Compound	Symmetry	System	Method	Remark	Result
orthorhombic ZnCa₂O₃(100) surface	Immm, orthorhombic	9.7 Å slab	MACE-MPA-0 (machine-learned potential)	-	surface energy per unit area 1.33 J m⁻²
tetragonal SnTi₃(100) surface	I4/mmm, tetragonal	6.0 Å slab	optPBE-vdW	-	near-Fermi-level density of states (DOS, window half-width ≈ 0.2 eV) 1.435 states/eV per atom
trigonal VHf₆As₂	P31m, trigonal	substitutional tantalum on the hafnium site (12-fold site), sublattice concentration 1/18	PBEsol+DMFT	-	maximum long-time d-shell magnetic moment in the paramagnetic phase 0.227 μB; largest equal-time local magnetic moment of any d shell 1.871 μB
tetragonal Zn₃NbTi₂	P4/mmm, tetragonal	-	hybrid DFT (HSE06)	doubtful: it includes the strain energy of another functional's geometry	enthalpy of formation -0.13 eV atom⁻¹
Cu2BSe3	Cmc21	(100) surface, 11.0 Å film	DFT (r2SCAN)	-	average nearest-neighbor distance ⟨dNN⟩ 2.144 angstrom; slab thickness between the outermost nuclei 9.140 angstrom; shortest interatomic distance 2.021 angstrom
tetragonal In₂ZnY	P4/mmm, tetragonal	neutral indium vacancy, pure-element reservoirs, 32-atom supercell	PET-MAD-S 1.6 (machine-learned potential)	-	formation enthalpy 1.39 eV
InGaSn2	P4/mmm	Tl substituting for In, 1 in 8	r2SCAN+D3(BJ)	doubtful: the cells may differ in a second way, such as a distortion that only some of them made, so their differences needn't come from the stated change	near-Fermi-level density of states (DOS, window half-width ≈ 0.4 eV) 0.446 states/eV per atom
V4Al3	I4/mmm	(100) surface, 6.2 Å film	HISS	-	E_vac − EF 3.39 eV
trigonal ZnHg₂STe₂(112̄0) surface	P3m1, trigonal	6.5 Å slab	DFT (r2SCAN)	-	average nearest-neighbor distance ⟨dNN⟩ 2.541 angstrom; slab thickness between the outermost nuclei 5.135 angstrom; shortest interatomic distance 2.251 angstrom
B-V2O5	C2/c	Ag substituting for V, 1 in 8	hybrid DFT (HSE06)	-	calculated ε(lowest unoccupied) − ε(highest occupied) 1.141 eV
monoclinic NiCu₃Ca₄Si₈	C2/m, monoclinic	-	hybrid DFT (HSE06)	-	enthalpy of formation -0.30 eV atom⁻¹
SbS2	C2/m	-	evGW0@PBEsol	-	calculated energy gap 1.29 eV
Ga3AlSb4	P-4m2	neutral F interstitial, 32-atom cell	N12	doubtful	net magnetic moment of the simulation cell (spin only) 0.335 μB; maximum spin magnetic moment on a single atom 0.082 μB
orthorhombic Hg₂CdSSe₂(100) surface	Cmc2₁, orthorhombic	19.2 Å slab	HISS	-	calculated lowest direct band-gap energy E_dir 1.513 eV
monoclinic ZrTe₃	P2₁/m, monoclinic	-	rVV10	-	near-Fermi-level density of states (DOS, window half-width ≈ 0.4 eV) 0.336 states/eV per atom
La6NSe3S2	C2/m	(010) surface, 6.1 Å film	r2SCAN+D4+SOC	-	E_vac − EF 2.68 eV
CdZn2S3	Imm2	(100) surface, 7.7 Å film	HISS	-	calculated energy gap 3.69 eV
Mg4AlSn	P4/mmm	Hg substituting for Al, 1 in 4	hybrid DFT (HSE06)	doubtful: it includes the strain energy of another functional's geometry	energy of substitution -0.86 eV
Pt2In3	-	(0001) film, about 11 Å thick, with Sn for the outermost In	DFT (LDA)	-	near-Fermi-level density of states (DOS, window half-width ≈ 0.2 eV) 0.492 states/eV per atom
orthorhombic Ge₇C	Imm2, orthorhombic	substitutional manganese on the germanium site (site 5 of 7), sublattice concentration 1/28	DFT (LDA)	-	net magnetic moment of the simulation cell (spin only) 3.025 μB; maximum spin magnetic moment on a single atom 3.486 μB
hexagonal Sn₆Co₆Ti	P6/mmm, hexagonal	-	DFT (PBEsol)	-	cell volume per atom 15.3 A^3/atom
tetragonal NiCoFe₂Sn₄Zr₄	P4, tetragonal	-	DFT (PBEsol)	-	enthalpy of formation -0.44 eV atom⁻¹
tetragonal Pd₄W₃V₅	I4mm, tetragonal	-	DFT (r2SCAN)	-	cell volume per atom 14.5 A^3/atom
rhombohedral In₄Pt₃	R3̄m, rhombohedral	neutral platinum self-interstitial, 28-atom host supercell	DFT (PBEsol)	-	near-Fermi-level density of states (DOS, window half-width ≈ 0.4 eV) 0.414 states/eV per atom
orthorhombic TaZrN₃(001) surface	Pnma, orthorhombic	12.0 Å slab	hybrid DFT (HSE06)	-	ionization potential 5.58 eV
spinel GeCu₂O₄	-	substitutional selenium on the copper site, sublattice concentration 1/8	hybrid DFT (HSE06)	not the ground state; doubtful: two programs disagree under PBEsol	net magnetic moment of the simulation cell (spin only) 7 μB
tetragonal Ag₃ScCa₂	P4/mmm, tetragonal	substitutional indium on the silver site (14-fold site), sublattice concentration 1/12	DFT (LDA)	-	near-Fermi-level density of states (DOS, window half-width ≈ 0.4 eV) 0.756 states/eV per atom
trigonal Ac₂SiBr₂	P3̄m1, trigonal	-	N12	-	calculated energy gap 0.42 eV
monoclinic Hf₃S₂SeTe₃	Cm, monoclinic	2D sheet, number of layers: 2	TM	-	near-Fermi-level density of states (DOS, window half-width ≈ 0.2 eV) 0.147 states/eV per atom
trigonal ZrAl₂PbO₆(101̄0) surface	P3̄m1, trigonal	11.9 Å slab	hybrid DFT (HSE06)	-	average nearest-neighbor distance ⟨dNN⟩ 1.867 angstrom; slab thickness between the outermost nuclei 10.99 angstrom; shortest interatomic distance 1.667 angstrom
hexagonal Mg₃N₂(101̄0) surface	P6₃/mmc, hexagonal	12.0 Å slab	DFT (r2SCAN)	-	surface energy per unit area 1.43 J m⁻²
rhombohedral AuPd₂Ca₄	R3̄m, rhombohedral	-	r2SCAN+SOC	-	near-Fermi-level density of states (DOS, window half-width ≈ 0.4 eV) 0.485 states/eV per atom